Relaxed structures from a DFT study of S on O's site next to S on O's site in HfO2 (P21/c); on the O site with 3 Hf at a mean 2.08 Å and the O site with 3 Hf at a mean 2.08 Å

They can include metastable forms, forms that only their symmetry keeps from distorting, and reference structures, such as a clean host or a free molecule. Many lattices were held, and may come from another functional. Learned potentials proposed many of the starting structures, and made any amorphous part.

A supercell with the defect (48 Hf, 94 O and 2 S atoms, charge -1, net moment 1 μB), relaxed in HSE06:
144
Lattice="-4.2489 10.3633 -5.2169 4.2489 10.3633 5.2169 11.0918 -5.1816 -5.2374" pbc="T T T"
Hf 7.608 5.224 -8.84
O 6.083 6.484 -7.924
O 6.63 9.068 -7.755
O 6.579 3.787 -7.702
O 8.434 11.185 -7.064
O 8.425 0.814 -7.014
O 3.331 6.025 -6.999
O 8.312 5.819 -6.826
Hf 5.075 10.12 -6.752
Hf 5.051 4.97 -6.717
Hf 7.331 7.537 -6.363
Hf 7.281 2.346 -6.294
Hf 2.176 7.56 -6.288
O 9.028 -1.764 -6.07
O 9.027 3.36 -6.075
O 9.056 8.629 -6.128
O 3.902 3.439 -6.011
O -1.176 8.618 -6.022
O 3.905 8.624 -6.034
O 10.872 -3.966 -5.354
O 10.784 1.294 -5.363
O 0.717 11.57 -5.375
O 5.765 11.599 -5.357
O 5.721 1.237 -5.341
O 0.624 6.432 -5.322
O 5.721 6.439 -5.329
O 10.832 6.466 -5.327
O 10.836 11.61 -5.342
O 6.205 3.924 -5.112
O 1.103 9.099 -5.106
O 6.221 9.091 -5.134
O 3.057 12.037 -4.515
O 8.01 1.747 -4.4
O 2.916 6.933 -4.388
O 8.013 6.977 -4.42
O 8.026 12.08 -4.446
Hf 9.797 -2.403 -4.178
Hf 9.73 2.85 -4.17
Hf 9.764 7.993 -4.172
Hf 9.715 13.134 -4.156
Hf 4.672 13.167 -4.167
Hf 4.642 2.819 -4.11
Hf -0.453 7.993 -4.122
Hf 4.661 7.981 -4.138
Hf -0.037 13.053 -4.132
S -2.376 12.52 -3.881
Hf 11.803 0.315 -3.763
Hf 6.878 0.195 -3.717
Hf 1.767 5.404 -3.684
Hf 6.855 5.42 -3.717
Hf 11.982 5.416 -3.718
Hf 1.798 10.613 -3.667
Hf 6.859 10.565 -3.715
Hf 11.976 10.568 -3.71
Hf 6.874 15.76 -3.699
O 8.606 -0.884 -3.459
O 8.602 4.376 -3.475
O 8.603 9.523 -3.456
O 3.509 4.378 -3.433
O -1.676 9.497 -3.416
O 3.526 9.507 -3.416
O 3.498 14.681 -3.434
O 8.586 14.672 -3.425
O 5.32 1.325 -2.743
O 10.345 1.392 -2.728
O 0.178 6.504 -2.719
O 5.303 6.521 -2.716
O 10.417 6.535 -2.741
O 5.317 11.697 -2.732
O 10.403 11.682 -2.746
O 5.309 16.883 -2.727
O 0.142 11.584 -2.631
O 5.792 -1.344 -2.512
O 0.692 3.853 -2.512
O 5.811 3.855 -2.53
O 10.906 3.869 -2.534
O 0.652 9.001 -2.504
O 5.817 9.025 -2.504
O 10.891 9.022 -2.519
O 5.803 14.203 -2.501
O 0.713 14.22 -2.442
O 7.628 0.829 -1.855
O 12.709 6.033 -1.819
O 7.623 6.054 -1.823
O 2.53 11.209 -1.783
O 7.611 11.229 -1.816
O 2.524 16.408 -1.794
O 2.452 0.78 -1.727
O 2.466 6.02 -1.743
Hf 9.351 4.99 -1.559
Hf 9.328 10.145 -1.551
Hf 4.232 -0.231 -1.536
Hf 4.203 4.94 -1.471
Hf -0.916 4.969 -1.549
Hf -0.932 10.15 -1.503
Hf 4.244 10.139 -1.529
Hf 4.23 15.321 -1.538
Hf -0.877 15.386 -1.512
Hf 6.521 2.374 -1.153
Hf 1.387 2.418 -1.138
Hf 11.541 2.379 -1.122
Hf 1.309 7.592 -1.083
Hf 6.45 7.553 -1.096
Hf 11.553 7.557 -1.099
Hf 1.339 12.72 -1.095
Hf 6.44 12.733 -1.081
Hf 1.347 17.939 -1.065
O 3.248 3.202 -1.03
O 8.246 3.43 -0.887
O 13.275 3.436 -0.854
O 3.067 8.608 -0.83
O 8.169 8.645 -0.813
O 3.07 13.804 -0.822
O 9.987 6.435 -0.123
O 4.929 6.491 -0.12
O 4.879 11.62 -0.116
O 5.576 3.938 0.049
O 0.162 4.017 0.046
O 10.5 3.931 0.091
O 5.345 9.119 0.122
O 10.477 9.094 0.09
O 0.187 9.17 0.085
O 0.238 14.303 0.116
O 5.363 14.296 0.11
O 0.206 19.417 0.127
O 7.209 6.907 0.802
O 12.299 6.898 0.792
O 2.063 12.109 0.808
O 7.161 12.103 0.846
O 2.055 17.272 0.826
O 1.844 7.187 0.895
Hf 3.747 7.998 1.089
Hf 8.91 7.989 1.071
Hf 3.795 13.171 1.067
S 3.023 4.829 1.165
Hf 6.019 5.429 1.529
Hf 5.995 10.566 1.542
O 7.734 9.502 1.797
O 2.658 9.581 1.768
O 2.62 14.682 1.787
O 4.452 11.727 2.494
O 4.528 6.635 2.572
O 4.917 9.07 2.737
Hf 3.355 10.161 3.69
